First-principles data

Formula, Space group, Functional, Result
francium barium niobium oxide Fr2BaNb2O7, "C2/m, no. 12", r2SCAN, V_zz(Nb) -11.6 ×10²¹ V/m²; Nb-site field-gradient asymmetry parameter 0.15; size of the Nb NMR quadrupolar coupling C_Q 90.0 MHz; highest ν_NQR(Nb) 15.0 MHz
V3AlH3, Pm-3n, r2SCAN, V_zz(V) -4.33 ×10²¹ V/m²; V-site field-gradient asymmetry parameter 0.00; size of the V NMR quadrupolar coupling C_Q 5.44 MHz; highest ν_NQR(V) 1.17 MHz; V_zz(Al) 0.00 ×10²¹ V/m²; V_zz(H) 0.57 ×10²¹ V/m²
KNiCl3, P63cm, r²SCAN+U, V_zz(K) 0.80 ×10²¹ V/m²; K-site field-gradient asymmetry parameter 0.41; size of the K NMR quadrupolar coupling C_Q 1.16 MHz; highest ν_NQR(K) 0.596 MHz
Mg-Rh-Cu compound Mg6RhCu2, "P-3m1, no. 164", r2SCAN, V_zz(Cu) -0.39 ×10²¹ V/m²; Cu-site field-gradient asymmetry parameter 0.00; size of the Cu NMR quadrupolar coupling C_Q 2.08 MHz; highest ν_NQR(Cu) 1.04 MHz
calcium copper tin germanide Ca2Cu4SnGe3, "P-4m2, no. 115", r2SCAN, V_zz(Ca) 1.17 ×10²¹ V/m²; Ca-site field-gradient asymmetry parameter 0.15; size of the Ca NMR quadrupolar coupling C_Q 1.15 MHz; highest ν_NQR(Ca) 0.247 MHz; V_zz(Sn) -16.3 ×10²¹ V/m²; Sn-site field-gradient asymmetry parameter 0.00
Ca-Pt-In-Al compound Ca2Pt4InAl3, "P-4m2, no. 115", r2SCAN, V_zz(Ca) 1.21 ×10²¹ V/m²; Ca-site field-gradient asymmetry parameter 0.15; size of the Ca NMR quadrupolar coupling C_Q 1.19 MHz; highest ν_NQR(Ca) 0.255 MHz; V_zz(In) 0.39 ×10²¹ V/m²; In-site field-gradient asymmetry parameter 0.00
Mg-Au-Al compound Mg8Au6Al, "R-3, no. 148", r2SCAN, V_zz(Al) 3.50 ×10²¹ V/m²; Al-site field-gradient asymmetry parameter 0.00; size of the Al NMR quadrupolar coupling C_Q 12.4 MHz; highest ν_NQR(Al) 3.73 MHz
Y-Rh-Au compound Y4Rh2Au, "R-3m, no. 166", r2SCAN, V_zz(Rh) -1.08 ×10²¹ V/m²; Rh-site field-gradient asymmetry parameter 0.00
Ba-Ir-Au-Zn compound Ba2IrAuZn6, "Fm-3m, no. 225", r2SCAN, V_zz(Ba) 0.00 ×10²¹ V/m²; V_zz(Ir) 0.00 ×10²¹ V/m²; V_zz(Au) 0.00 ×10²¹ V/m²; V_zz(Zn) -14.3 ×10²¹ V/m²; Zn-site field-gradient asymmetry parameter 0.00; size of the Zn NMR quadrupolar coupling C_Q 42.2 MHz
Y-Mg-Ir compound YMgIr, "Pnma, no. 62", r2SCAN, V_zz(Y) 3.59 ×10²¹ V/m²; Y-site field-gradient asymmetry parameter 0.09; V_zz(Mg) -0.71 ×10²¹ V/m²; Mg-site field-gradient asymmetry parameter 0.17; size of the Mg NMR quadrupolar coupling C_Q 3.40 MHz; highest ν_NQR(Mg) 1.01 MHz
AgRb4I2Br, "P2/m, no. 10", r²SCAN+rVV10, V_zz(Ag) 0.58 ×10²¹ V/m²; Ag-site field-gradient asymmetry parameter 0.49; V_zz(Br) -0.79 ×10²¹ V/m²; Br-site field-gradient asymmetry parameter 0.56; size of the Br NMR quadrupolar coupling C_Q 5.92 MHz; highest ν_NQR(Br) 3.11 MHz
Mo-Ni-Pd compound MoNiPd4, "P2/m, no. 10", r2SCAN, V_zz(Mo) 3.99 ×10²¹ V/m²; Mo-site field-gradient asymmetry parameter 0.78; size of the Mo NMR quadrupolar coupling C_Q 2.12 MHz; highest ν_NQR(Mo) 0.582 MHz; V_zz(Ni) 4.13 ×10²¹ V/m²; Ni-site field-gradient asymmetry parameter 0.17